First-principles data

Crystal & Symmetry & Case & Theory & Remark & Result \\
\hline
wurtzite Al$_{0.83}$Sc$_{0.17}$N alloyed with La at 4.17% of the cation sites & - & zero pressure, one Al$_{38}$Sc$_{8}$La$_{2}$N$_{48}$ SQS & r2SCAN & - & open-circuit longitudinal sound velocity along the c axis 9.37 km s⁻¹ \\
N-for-O substitution in a freestanding monolayer of SnO & - & - & HSE06 & the defect holds the carrier little better than the perfect sheet does; an unsure charge correction; such values missed their lab check & double acceptor level (-1/-2) above E$_{v}$ 4.52 eV; double acceptor level (-1/-2) below E$_{c}$ -0.53 eV; CTL (-1/-2) w.r.t. vacuum -1.58 eV \\
interstitial H in a-InGaZnO$_{4}$ at a reduced density of 5.53 g/cm³ & - & - & HISS & a learned potential made the glass; not checked against measurements & SD over samples of ε(+1/-1) (most stable site for each charge, hydride only at q = -1) 0.09 eV \\
2-dimethylaminoethanol adsorbed on α-cristobalite SiO2(101) with 4.9 single silanols per nm² & - & molecularly adsorbed at 0.61 per nm² & r2SCAN+rVV10 & this method missed its lab check & adsorption energy, defined as E(adsorbate/surface) − E(surface) − E(free adsorbate) -1.22 eV \\
amorphous mixed oxide of indium, gallium and zinc in the atomic proportions 2:1:1 & - & Ga atom (neighbours O at 1.86 and 1.88 Å; H at 1.78 Å; nearest metal Zn at 2.97 Å; 1.78 Å from the defect) with the most spin in its sphere at an O vacancy holding one H (charge 0; as H on metal; the missing O was bonded to 1 In, 1 Ga and 1 Zn; nearest metals Zn at 2.0 Å, Ga at 2.2 Å, In at 2.2 Å, Ga at 3.0 Å and Zn at 3.5 Å) & HSE06 on r2SCAN geometries & not checked against measurements; a learned potential made the glass; the structure isn't a minimum in HSE06; it may ionize in a larger cell; this method's Ga and In couplings were 30 to 70% too small in two measured radicals; the isotropic part lacks core polarization; this form is never the stable one in HSE06 & isotropic ⁶⁹Ga hyperfine interaction A$_{iso}$ 2880 MHz; ⁶⁹Ga principal HFCC (smallest in magnitude) 2807 MHz; gallium-69 principal hyperfine parameter A of intermediate magnitude 2810 MHz; principal ⁶⁹Ga hyperfine coupling constant of largest magnitude 3023 MHz \\
amorphous In-Ga oxide (In:Ga = 1:5) & - & O atom (bonded to 1 In and 2 Ga; 2.66 Å from the defect) at interstitial H (charge -1; as H on metal; nearest metals Ga at 1.5 Å, Ga at 2.5 Å, In at 2.5 Å, Ga at 3.0 Å and Ga at 3.2 Å) & r2SCAN & such values missed their lab check; a learned potential made the glass; usually not the lowest form at this charge; includes a lasting rearrangement of the glass & C_Q(¹⁷O) 5.28 MHz; electric field gradient asymmetry parameter 0.82 \\
chlorinated monoclinic HfO$_{2}$($\bar{1}$11) bearing 2.3 terminal Cl nm⁻² and 6.9 bridging Cl nm⁻² & - & etch step *HfCl3 + HCl(g) → *HfCl3-Cl + H (on 1 O) (HCl splitting its H-Cl bond), in-plane supercell area: 1.31 nm2 & transition-state theory on RPBE//r2SCAN+rVV10 & not checked against measurements; includes the strain of a crowded layer & log10 of the rate in s⁻¹ at which a free site reacts over the barrier with the gas at 1 Torr, 25 °C -30.2; log10 of the rate in s⁻¹ at which a free site reacts over the barrier with the gas at 1 Torr, 250 °C -16.2; log10 of the rate in s⁻¹ at which a free site reacts over the barrier with the gas at 1 Torr, 600 °C -8.7 \\
bare W(110) vs. amorphous Si$_{3}$N$_{4}$, NH$_{2}$ and NH densities 4.3 and 4.3 nm⁻² & - & initial uptake of MoCl5 after the inhibitor 1,3-dimethylimidazol-2-ylidene (100 Pa; a layer with a one-molecule gap in each cell wherever it stays), precursor supplied at 10 Pa & transition-state theory on optB88-vdW//r2SCAN+rVV10 (no better than guessing on published processes) & r2SCAN+rVV10 missed its lab check on sticking probabilities; first steps on ideal surfaces, not a film's selectivity; one patch of a glass that a learned potential made; the slab has a lower form; this approach missed its lab check on selectivity; uptake on Si3N4 may be too high; uptake on W(110) may be too high & log10 of the ratio of the uptake rate on W(110) to that on Si$_{3}$N$_{4}$ at 250 °C 0.0; log10 of the ratio of the uptake rate on W(110) to that on Si$_{3}$N$_{4}$ at 400 °C 0.0; log10 of the ratio of the uptake rate on W(110) to that on Si$_{3}$N$_{4}$ at 550 °C 0.4 \\
gaseous ZnMe(NEtMe) & - & name: (ethylmethylamido)(methyl)zinc & B2GP-PLYP-D3(BJ)//ωB97X-D3(BJ) & not checked against measurements; the ion is at best metastable & adiabatic electron affinity -0.39 eV; anion vertical detachment energy 0.58 eV \\
Si(nPr)(OMe)3 adsorbed on bare W(110) & - & molecularly adsorbed at 0.67 per nm² & r2SCAN+rVV10 & this method missed its lab check; partly dissociated, with a bond stretched by over 18%; at best metastable, as a reacted form is lower in r2SCAN+rVV10 & adsorption energy, defined as E(adsorbate/surface) − E(surface) − E(free adsorbate) -2.39 eV \\
gaseous VOBr3 & - & name: tribromooxovanadium & ωB97X-D3(BJ) & - & V–O separation 1.530 Å; V–Br distance (center to ligand) 2.269 Å; angle Br-V-Br 111 degrees; Br–V–O angle 108 degrees \\
orthorhombic YPb$_{2}$ & Cmcm, No. 63 & r²SCAN geometry, c < a < b setting & LAK & - & G/A (ballistic) across (001) 0.586 ×10¹⁵ S/m²; G/A (ballistic) across (100) 0.463 ×10¹⁵ S/m²; G/A (ballistic) across (010) 0.389 ×10¹⁵ S/m²; G/A (ballistic) across (110) 0.459 ×10¹⁵ S/m²; G/A (ballistic) across (101) 0.510 ×10¹⁵ S/m²; G/A (ballistic) across (011) 0.579 ×10¹⁵ S/m² \\
alpha-Al$_{2}$O$_{3}$ & - & aluminum-site tungsten (W$_{Al}$), charge state +3, free-carrier scattering neglected, defect concentration 1 × 10²⁰ cm⁻³, T = 300 K, RTA & HSE06 (partly with r2SCAN force constants) + T-matrix and Boltzmann transport & the same calculation in r2SCAN missed its lab check on dopants that give free carriers; the defect's scattering is probably a little low & frequency below which phonons carry 50% of the heat 5.2 THz; phonon mean free path at 50% cumulative thermal conductivity 27 nm \\
the reaction (CH3)2NNH2* → N(CH3)2* + NH2* on Rh(111) & - & - & r2SCAN+rVV10//rev-vdW-DF2 & not checked against measurements; the slab's lower magnetic state isn't used & Δ$_{r}$E for separately adsorbed species -1.17 eV \\
layered hexagonal (held flat) AlN with Gd on 33.3% of the cation sites & - & stress-free, one quasi-random Al32Gd16N48 cell & HSE06 on r2SCAN+rVV10 geometries & not checked against measurements; 4f levels left out & ΔE$_{v}$ relative to wurtzite (anion alignment) 0.84 eV; conduction band minimum relative to that of the wurtzite phase, anion-aligned -0.54 eV \\
β-Si$_{3}$N$_{4}$(0001) with 6.0 NH$_{2}$/nm² and 6.0 NH/nm² & - & gain peak (mostly the symmetric C-H stretch of CH3 bonded to N) in the infrared difference spectrum (after less before, reacting groups only, field normal to the surface, 20 cm-1 line width) of the step N-H* + HfCp(NMe2)3 → N-Hf(C5H5)(NMe2)2* + HNMe2, slab model with a cell area of 1.5 nm² & r2SCAN+rVV10 & such values missed their lab check in r2SCAN+rVV10; the product may have lower forms & harmonic frequency ω 2924 cm-1 \\
isolated system of one neutral magnesium atom and one neutral bromine atom & - & lowest-lying state found, classical elastic scattering, repulsive part of the interaction, Mg initially at rest, vs. Br lab kinetic energy & scalar-relativistic r2SCAN & not checked against measurements; the basis may hold a barely bound electron too tightly & elastic stopping cross section at 1286 eV 863 eV Å²; elastic stopping cross section at 4288 eV 1430 eV Å²; elastic stopping cross section at 12863 eV 1950 eV Å² \\
isolated system of one neutral sodium atom and one neutral xenon atom & - & lowest electronic state found, positive when Xe carries the partial positive charge & scalar-relativistic r2SCAN & - & dipole at 3.25 Å internuclear separation 2.01 D; dipole at 3.5 Å internuclear separation 1.49 D; dipole at 3.75 Å internuclear separation 1.04 D \\
amorphous oxide of Ga and Zn in the atomic ratio 2:1 & - & O vacancy holding one H (charge 0; as H on metal; the missing O was bonded to 2 Ga and 2 Zn; nearest metals Zn at 1.7 Å, Ga at 2.1 Å, Zn at 2.4 Å, Ga at 2.5 Å and Ga at 3.5 Å) & HSE06 on r2SCAN geometries & not checked against measurements; a learned potential made the glass; this form is never the stable one in HSE06 & standard deviation of the complete electron paramagnetic resonance line shape from hyperfine coupling to indium, gallium and hydrogen nuclei 75.0 mT; overall ESR hyperfine broadening from In, Ga and H nuclei (standard deviation σ, single dominant nucleus excluded) 35.1 mT; spin participation ratio (as a fraction of a cell of about 170 atoms) 0.042 \\
substitutional nitrogen impurity (N_O) in an amorphous oxide of In and Ga in the atomic ratio 1:2 & - & O site with Ga–O = 1.84 Å and In–O = 2.11, 2.19 Å before defect formation, E$_{F}$ = E$_{CBM}$, chemical potentials from ½N$_{2}$ and ½O$_{2}$ & HSE06 & a learned potential made the glass; not checked against measurements, and a related check on crystals missed; one site in one model & E$_{form}$, charge state -1 3.53 eV \\
the reaction CH3C(CH3)OH* → CH3C(CH2)OH* + H* on Co(0001) & - & - & rev-vdW-DF2 & - & breaking C-H bond distance at the TS 1.42 Å; magnitude of the TS imaginary frequency with the slab atoms held fixed 721 cm-1; net Bader charge on the adsorbate in the activated complex -0.23 e; ΔE$_{ZPE}$‡ for the forward reaction -0.13 eV \\
amorphous SiOCN with 11 at.% H (Si$_{40}$O$_{40}$N$_{18}$C$_{10}$H$_{14}$ model) & - & reaction Si-N + HF → Si-F + H-N of one molecule with one Si-N bond, for one 1.75 Å Si–N linkage singled out for a low-lying reaction product, its attacked Si joined to 2 O and 2 N and its outgoing N bridging 3 Si at 125° and 126° to the linkage & r2SCAN+rVV10 & barely checked against measurements; the glass is a bond-switching model; probably about 0.2 eV too low, to judge by coupled cluster on molecules & relative TS energy ΔE$_{TS}$ (w.r.t. the gas-phase reactant and guest-free glass) 0.44 eV; activation energy E$_{a}$ from the lowest-energy pre-reaction state at the bond 0.92 eV \\
Ni_6 cluster on the clean Ti-terminated TiN(111) surface & - & without surface reaction & PBEsol & the same calculation in r2SCAN+rVV10 missed its lab check; the slab's magnetism may be an artefact & energy of the heaped or upright form less the flat-lying form 1.99 eV \\
P21/c HfO$_{2}$ with 6.25% of the cations replaced by La and 3.12% by W & - & zero pressure, one Hf$_{29}$La$_{2}$WO$_{64}$ SQS & r2SCAN+rVV10 & not checked against measurements & calculated band gap (counting any defect levels) 2.9 eV \\
Hf site occupied by Si in a stack of amorphous HfO$_{2}$ between two TiN(001) contacts with an extra 5.2 O per nm² & - & 3.1 Å from the electrode's outer plane at interface 1, in the amorphous HfO2, at a site bonded to 1 N + 7 O, 8.6×10¹³ per cm² & PBEsol & one site in one model; the defect moves or rebonds away from this site; only its sign was checked against measurements & ΔΦ$_{B}$,n (> 0 when the effective work function increases) -0.13 eV \\
amorphous oxide of Ga and Zn in the atomic ratio 1:2 & - & O atom (bonded to 1 Ga and 2 Zn; 3.09 Å from the defect) at an O vacancy (charge 0; the missing O was bonded to 1 Ga and 2 Zn; nearest metals Zn at 1.4 Å, Ga at 1.5 Å, Zn at 2.2 Å, Ga at 3.2 Å and Ga at 3.5 Å) & r2SCAN & not checked against measurements; a learned potential made the glass; with the core hole its sign may differ & initial-state O 1s core-level binding energy shift relative to the O average in the defect-free film -0.12 eV; initial-state O 1s core-level binding energy shift relative to the same atom in the defect-free structure -0.08 eV \\
the reaction SiH2CH3* → SiHCH3* + H* on Si-terminated MnP-type RhSi(011) (axes b < a < c) & - & - & r2SCAN+rVV10//rev-vdW-DF2 & not checked against measurements & Δ$_{r}$E for separately adsorbed species -0.11 eV \\
amorphous oxide of In and Zn in the atomic ratio 1:3 & - & Zn atom (bonded to 3 O and 1 H; to 4 O without the defect; 1.76 Å from the defect) at interstitial H (charge -1; as H on metal; nearest metals Zn at 1.6 Å, Zn at 1.8 Å, In at 2.2 Å, Zn at 2.6 Å and Zn at 3.4 Å) & r2SCAN & not checked against measurements; a learned potential made the glass; usually not the lowest form at this charge; includes a lasting rearrangement of the glass; without the cell's charged background, about 0.2 eV higher per unit of positive charge; with the core hole its sign may differ & initial-state Zn 1s core-level binding energy shift relative to the Zn average in the defect-free film 0.47 eV; initial-state Zn 1s core-level binding energy shift relative to the same atom in the defect-free structure -0.07 eV \\
loss of F⁻ from SiHF$_{3}$ on gas-phase electron attachment to leave neutral SiHF$_{2}$ & - & - & PBE0-D3(BJ)//ωB97X-D3(BJ) & not checked against measurements & thermochemical reaction threshold ΔE(0 K) 3.50 eV \\
SiO$_{2}$/4H-SiC(1$\bar{1}$00) interface & - & C atom (bonded to 1 H at 1.10 Å and 3 Si at 1.87 to 1.88 Å; 0.2 Å into the 4H-SiC from the interface) in a stack & HSE06 ΔSCF & atoms' shifts narrowly missed their lab check; one small model of the interface & C 1s BE shift (reference: mean peak position inside the 4H-SiC) 0.20 eV \\
isolated system of one neutral iridium atom and one neutral thallium atom & - & energies in the center-of-mass system, classical scattering by the repulsive branch of the lowest state identified & scalar-relativistic r2SCAN & not checked against measurements & MTCS at 100 eV 5.94 Å²; MTCS at 300 eV 3.96 Å²; MTCS at 1000 eV 2.34 Å²; MTCS at 3000 eV 1.36 Å² \\
an O vacancy holding one H in amorphous Ga-Zn oxide (Ga:Zn = 1:1) & - & charge -1, with H bonded to Ga at 1.63 Å, Zn at 1.88 Å, and 2.82 Å from the nearest O & r2SCAN & a learned potential made the glass; this method's wavenumbers just missed their lab check & harmonic ν$_{max}$ of H 1605 cm-1; net charge on H by Bader partitioning -0.45 e \\